{"formula": "Ca3Pd2", "sg": "R-3", "case": "r2SCAN structure", "xc": "r2SCAN + SOC + Boltzmann transport with a constant mean free path", "remark": "not checked against measurements", "transverse ordinary magnetoresistance Δρ/ρ0 (three-axis mean, B × mean free path = 100 T·nm) [%]": 3.5, "transverse ordinary magnetoresistance Δρ/ρ0 (three-axis mean, B × mean free path = 1000 T·nm) [%]": 91, "orbital Δρ∥/ρ0 averaged over three axes at Bℓ = 100 T·nm [%]": 2.0, "orbital Δρ∥/ρ0 averaged over three axes at Bℓ = 1000 T·nm [%]": 44}
{"formula": "gas-phase reaction MoO2F2 + HCOOH → MoO2(HCOO)F + HF", "xc": "ωB97M-V//ωB97X-D3(BJ)", "remark": "this method missed its lab check on transition metals' reaction enthalpies", "ΔH of reaction at 298 K [kJ/mol]": 16.0, "ΔG_rxn (100 °C, 1 bar) [kJ/mol]": 26.4, "ΔG_rxn (200 °C, 1 bar) [kJ/mol]": 29.2, "ΔG_rxn (300 °C, 1 bar) [kJ/mol]": 31.9, "ΔG_rxn (400 °C, 1 bar) [kJ/mol]": 34.5}
{"formula": "reaction Rh(hfac)(CO)2(g) + 5/4 N2H4(g) → Rh(s) + CF3CHO(g) + 2 HCN(g) + 3 CO(g) + 1/4 N2(g) + 3 HF(g)", "case": "hfac: hexafluoroacetylacetonate", "xc": "ωB97M-V with measured sublimation enthalpies", "remark": "this method missed its lab check", "change in enthalpy on reaction, ΔH, at 298 K [eV]": 1.08}
{"formula": "gas-phase reaction Ti(SiCl3)(NMe2)3 → Ti(NMe2)3 + SiCl3", "xc": "a collision-limit estimate on ωB97M-V//PBE0-D3(BJ)", "remark": "not checked against measurements; unsure, as CCSD(T) disagrees", "upper-limit estimate of log10(k∞ / s⁻¹) at T = 200 °C": -11.1, "upper-limit estimate of log10(k∞ / s⁻¹) at T = 300 °C": -5.6, "upper-limit estimate of log10(k∞ / s⁻¹) at T = 400 °C": -1.8}
{"formula": "gaseous HfCl3(NHEt)", "xc": "PBE0-D3(BJ)", "shortest Hf-Cl bond in the coordination sphere of the central atom [Å]": 2.320, "longest Hf-Cl bond length, centre to ligand [Å]": 2.331, "coordination bond length Hf-N, central atom to ligand [Å]": 1.971, "IAO net atomic charge on the central hafnium atom [e]": 1.28, "net Bader charge on the Hf center [e]": 2.43}
{"formula": "cation-terminated In0.5Ga0.5As(001)/Al2O3 heterostructure", "case": "Al atom (bonded to 4 O at 1.78 to 2.12 Å; 1.7 Å from the defect's centre; 2.0 Å into the amorphous Al2O3 from the interface) at an O vacancy (charge 0; 3.3 Å into the amorphous Al2O3 from the interface) in a stack", "xc": "HSE06 ΔSCF", "remark": "atoms' shifts narrowly missed their lab check; one small model of the interface; the alloy is an ordered stand-in; the frozen core made Al's shifts 12% off in test molecules", "Al 2p BE shift (reference: mean peak position inside the amorphous Al2O3, defect absent) [eV]": 0.09}
{"formula": "a single Ru adatom on Ti(0001) under 1.5% of biaxial tension", "xc": "transition-state theory on PBEsol", "remark": "not checked against measurements", "hop frequency per pathway in the easiest direction at 25 °C [s⁻¹]": 9.1e+06, "hop frequency per pathway in the easiest direction at 100 °C [s⁻¹]": 1.1e+08, "hop frequency per pathway in the easiest direction at 250 °C [s⁻¹]": 2e+09, "hop frequency per pathway in the easiest direction at 400 °C [s⁻¹]": 9.6e+09}
{"formula": "wurtzite AlN with Sc on 16.7% of the cation sites", "case": "(0001) film at -2% biaxial strain, one quasi-random Al40Sc8N48 cell", "xc": "DFT-r2SCAN", "remark": "not checked against measurements", "ε11^S (static, ⊥ c)": 8.41, "c-axis static dielectric constant, strain-clamped": 10.21}
{"formula": "reaction CH3N* → CH3* + N* on Si-terminated ZrSi2(021) (axes c < a < b)", "xc": "harmonic transition-state theory on r2SCAN+rVV10//rev-vdW-DF2", "remark": "the same calculation in rev-vdW-DF2 missed its lab check on barriers", "log10 of the forward rate constant in s⁻¹ at 200 °C": -9.3, "log10 of the forward rate constant in s⁻¹ at 300 °C": -5.3, "log10 of the forward rate constant in s⁻¹ at 400 °C": -2.5, "log₁₀(k_−1/s⁻¹), reverse step, per site with θ = 1 for each reacting adsorbate, T = 300 °C": -12.8}
{"formula": "ring-closed C(C(C)(CH2))CCC(CH2)CHCH adsorbed on ruthenium (10-15)", "xc": "RPBE//rev-vdW-DF2", "remark": "the same calculation in rev-vdW-DF2 missed its lab check", "formation energy (reference species: CH4(g), H2(g)) [eV]": 11.95}
{"formula": "clean Mo(110)", "case": "surface Mo atom (bonded to 10 Mo, and to C of the adsorbate; level with the adsorbate-free surface's top heavy atom; one of 2 alike) beside the adsorbed product of the step OMe* → O* + CH3* (earlier: OMe is adsorbed alone), surface coverage 0.89 nm⁻²", "xc": "r2SCAN+rVV10", "remark": "the product may have lower forms", "shortest Mo–Mo bond length [Å]": 2.64, "length of the longest molybdenum–molybdenum bond [Å]": 3.16, "distance from surface Mo to the bonded C atom of the adsorbate [Å]": 2.45}
{"formula": "α-AlF3(01-12) with one added AlF3 unit", "case": "reaction Al* + 3 F* + HNMe2(g) → AlF2(NMe2)(g) + HF(g) at the added Al atom (originally bonded to 5 F), 1.92 nm² cell", "xc": "RPBE//r2SCAN+rVV10", "remark": "r2SCAN+rVV10 missed its lab check on which materials etch", "energy change of the overall reaction per etched atom [eV]": 2.74}
{"formula": "otherwise clean Si(001)-(2×1) surface", "case": "band of the Ge-Si stretch of SiH bonded to Ge and two Si (mixed with the motion of the slab's own bonds; one mode per cell) at the reacting site after the step SiH2* → SiH* + H* (bridging neighbouring atoms of two dimers in one row (Si and Ge)), supercell cross-section 2.4 nm²", "xc": "r2SCAN+rVV10", "remark": "the product may have lower forms; less sure, as it couples to atoms that were held", "share of the assigned vibration in the band [%]": 38}
{"formula": "amorphous phase of Si3N4", "case": "one H2 molecule, at one cell's limiting aperture, a ring window of 4 Si and 4 N atoms, centered 1.65 Å from the closest atom of the undeformed glass, nearest contact H–N 1.89 Å", "xc": "transition-state theory on r2SCAN+rVV10", "remark": "not checked against measurements; a learned potential made the glass; for the intact gas, which may also react with the glass; uncertain by an order of magnitude or more; a real film may be far more permeable", "log₁₀[P/(mol m⁻¹ s⁻¹ Pa⁻¹)] (that cell, dilute gas, 25 °C)": -72.2, "log₁₀[P/(mol m⁻¹ s⁻¹ Pa⁻¹)] (that cell, dilute gas, 200 °C)": -50.7, "log₁₀[P/(mol m⁻¹ s⁻¹ Pa⁻¹)] (that cell, dilute gas, 400 °C)": -39.8, "log₁₀[P/(mol m⁻¹ s⁻¹ Pa⁻¹)] (that cell, dilute gas, 900 °C)": -28.8}
{"formula": "wurtzite GaN", "sg": "P63mc", "case": "N on Ga's site, net spin 1 μB at charge -1 and 2 μB at charge -2", "xc": "DD-r2SCAN", "remark": "the spin is unsure; from an extrapolated curve; such barriers missed their lab check, and real ones can be far lower", "classical activation energy for hole capture at charge -2, from the CC diagram [eV]": 1.99}
{"formula": "α-quartz O2Si", "case": "substitutional carbon on the oxygen site paired with substitutional tin on the silicon site, charge +1, spin 1/2, about C1 symmetry, nucleus: Si with 4 O at 1.60 to 1.68 Å, 2.87 Å from the atom with the most spin", "xc": "DD-PBE0 on HSE06 geometries", "remark": "this charge is never the stable one; the isotropic part lacks core polarization", "A_iso(²⁹Si) [MHz]": -15.1, "A_dip(²⁹Si) (A∥ = A_iso + 2A_dip) [MHz]": -2.06}
{"formula": "amorphous indium-zinc oxide (1:2 In:Zn)", "case": "O atom (bonded to 1 In and 3 Zn; 3.61 Å from the defect) at an O vacancy (charge 0; the missing O was bonded to 2 In and 2 Zn; nearest metals In at 2.0 Å, Zn at 2.0 Å, Zn at 2.1 Å, In at 2.4 Å and Zn at 3.4 Å)", "xc": "DFT-r2SCAN", "remark": "such values missed their lab check; a learned potential made the glass; it may ionize in a larger cell", "oxygen-17 quadrupolar coupling C_Q [MHz]": 2.77, "quadrupole asymmetry parameter η": 0.15}
{"formula": "surface reaction HCO* → CH* + O* on the Si-terminated IrSi(011) surface (axes b < a < c)", "xc": "harmonic transition-state theory on rev-vdW-DF2", "remark": "this method missed its lab check on barriers", "log10 of the forward rate constant in s⁻¹ at 200 °C": 0.2, "log10 of the forward rate constant in s⁻¹ at 300 °C": 2.5, "log10 of the forward rate constant in s⁻¹ at 400 °C": 4.1, "log₁₀(k_−1/s⁻¹), reverse step, per site with θ = 1 for each reacting adsorbate, T = 300 °C": 11.0}
{"formula": "electron-induced heterolytic cleavage TiF3(OH) → TiF2(OH)⁺ + F⁻ in the gas phase", "xc": "CCSD(T)//ωB97X-D3(BJ)", "remark": "not checked against measurements", "thermodynamic threshold (T = 0 K) [eV]": 11.08}
{"formula": "gaseous WOCl4(CO)", "xc": "PBE0-D3(BJ)", "dipole moment μ [D]": 2.03, "highest occupied molecular orbital (HOMO) energy [eV]": -8.88, "theoretical ε_LUMO − ε_HOMO [eV]": 4.10, "E_ZPE [kJ/mol]": 41.8, "standard molar entropy S°_m(298 K) [J/(mol K)]": 441, "harmonic vibrational frequency of the most intense IR band [cm^-1]": 376}
{"formula": "α-Al2O3", "sg": "R-3c", "case": "Y on Al's site next to interstitial H, charge +1, C1 symmetry", "xc": "PBEsol at r2SCAN's lattice", "H–O bond length at the defect [Å]": 1.016, "d(H···O) from the defect H to the closest acceptor it faces [Å]": 1.662}
{"formula": "amorphous indium-gallium oxide (3:1 In:Ga)", "case": "O atom (neighbours In at 2.04 Å (which has 5 O), In at 2.11 Å (6 O), In at 2.12 Å (6 O); 2.55 Å from the defect) at an O vacancy holding one H (charge -1; as H on metal; the missing O was bonded to 1 In and 2 Ga; nearest metals Ga at 1.7 Å, Ga at 1.9 Å, In at 2.0 Å, In at 3.2 Å and Ga at 3.2 Å)", "xc": "LAK on r2SCAN geometries", "remark": "such values missed their lab check; a learned potential made the glass; it may ionize in a larger cell; metals trap two of the electrons, and in HSE06 such forms are almost never as stable as charge +1", "oxygen-17 quadrupolar coupling C_Q [MHz]": 2.66, "quadrupole asymmetry parameter η": 0.45}
{"formula": "hydrogenated a-SiC containing 42 atom % H (Si40C44H60 supercell)", "case": "reaction Si-Si + HF → Si-F + H-Si of one molecule with one Si-Si bond, for cleavage of one 2.47 Å bond chosen for its low TS energy, with attack on Si bound to 3 C and 1 Si, the leaving-group Si joined to 3 C and 1 Si at 101°, 110° and 119° to the cleaved bond", "xc": "r2SCAN+rVV10", "remark": "barely checked against measurements; the glass is a bond-switching model; other bonds change too; probably about 0.2 eV too low, to judge by coupled cluster on molecules", "barrier height ΔE‡ relative to the infinitely separated molecule and glass [eV]": 0.87, "ΔE‡ relative to the molecule's lowest minimum beside the bond [eV]": 0.68}
{"formula": "Co(0001) slab with an adatom", "case": "reaction Co* + Hacac(g) → Co(acac)(g) + 0.5 H2(g) at the added Co atom (originally bonded to 3 Co), 1.31 nm^2 surface supercell", "xc": "r2SCAN+rVV10", "remark": "not checked against measurements", "energy change of the overall reaction per etched atom [eV]": 2.04}